Hf2CrSi2 [P4/mbm], (100) surface, 9.6 Å film by r2SCAN (remark: doubtful) -> work function φ 3.71 eV
Pt6MoMg [P4/mmm] by LDA -> mean density of states in a window of roughly ±0.4 eV centred on E_F 0.664 states/eV per atom
Al3GaCo4 [Pmmm], Ge substitutional on Al (Ge_Al) (site 2 of 2), 1 in 12 by HSE06 (remark: doubtful: it includes the strain energy of another functional's geometry) -> ΔE_sub 1.53 eV
HfZrTi2S8 [C2/m] by r2SCAN (remark: doubtful: it includes the strain energy of another functional's geometry) -> enthalpy of formation -1.64 eV/atom
TaZrSi(001) [I4/mmm], 14.6 Å film by HSE06 -> work function φ 3.07 eV
CoSb2O3Br2, S substitutional on O (S_O) (site 2 of 2) in a sheet, 1 in 12 by HSE06 (remark: not the ground state; doubtful) -> E_vac − E_CBM 3.67 eV
SnHfSc(100) [P4/nmm], 8.4 Å film by HSE06 (remark: doubtful: it includes the strain energy of another functional's geometry) -> surface formation energy 1.66 J m-2
Ba2GeSe4 [P21/m], Te substituting for Se (site 2 of 3), 1 in 16 by r2SCAN -> ΔE_sub 0.56 eV
InAgAuY(110) [F-43m], 9.7 Å film by TM (remark: doubtful: it includes the strain energy of another functional's geometry) -> surface formation energy 1.33 J m-2
U2Co2Al [P4/mbm], (100) surface, 10.5 Å film by GAM (remark: doubtful) -> magnetic moment per atom 0.72 μ_B/atom
Bi2O2Se(001) [C2/c], 5.7 Å film by LDA -> E_vac − E_CBM 4.56 eV
Sn2TiZr2Se10 [P3m1], neutral Ti-on-Zr antisite (Ti_Zr) (site 2 of 2), 45-atom cell by HSE06+D3(BJ) -> calculated largest gap near E_F 0.764 eV, calculated energy of the lowest unoccupied state relative to the highest occupied state 0.764 eV
Pd5Te(110) [C2/m], 9.2 Å film by PBEsol -> calculated energy band gap 0.00 eV; vs expt.: bulk Pd5Te (phase not stated): band gap = 0 eV (a metal, no gap)
Ga6In2Se7S, Te substitutional on Se (Te_Se) (site 1 of 7) in a sheet, 1 in 14 by r2SCAN -> valence band maximum below the vacuum level 5.98 eV
Pd2SrGe2(100) [I4/mmm], 8.7 Å film by optB88-vdW -> mean density of states in a window of roughly ±0.2 eV centred on E_F 0.569 states/eV per atom
AlB2-type YB2(10-11) [P6/mmm], 11.4 Å film by SG4 -> work function φ 3.08 eV
SnSi4CGe4 [I-4m2], neutral Si-on-C antisite (Si_C), 50-atom cell, from the pure elements by r2SCAN -> formation enthalpy -2.74 eV
PdScY [P31m] by MGGAC -> mean density of states in a window of roughly ±0.4 eV centred on E_F 0.993 states/eV per atom
Cs3Au2I [P4/mmm], neutral Au vacancy, 24-atom cell by MS-B86bl -> total spin moment m_s of the cell 0.904 μ_B, maximum atom-resolved spin moment 0.009 μ_B
Mn [Cmcm], neutral vacancy (Vac_Mn) (11-fold site), 24-atom cell, from the pure elements by LDA (remark: doubtful: it includes the strain energy of another functional's geometry) -> formation enthalpy 2.68 eV
CsIO3(100) [Pmn2_1], 13.1 Å film by r2SCAN -> valence band maximum below the vacuum level 6.42 eV
In3PtMg12 [P4/mmm], neutral In vacancy defect (Vac_In) (site 1 of 2), 32-atom cell by r2SCAN -> average outward breathing displacement of the defect's nearest neighbours -0.002 Å, largest displacement of a host atom 0.024 Å
WHfO4 [P4/nmm] by vdW-DF-cx -> mean density of states in a window of roughly ±0.4 eV centred on E_F 0.693 states/eV per atom
Nb4N5 [I4/m] by PBEsol+DMFT -> highest long-lived on-site d-electron moment in the paramagnetic (PM) phase 0.071 μ_B, maximum instantaneous local moment of a d shell 1.552 μ_B, mass enhancement factor 1.072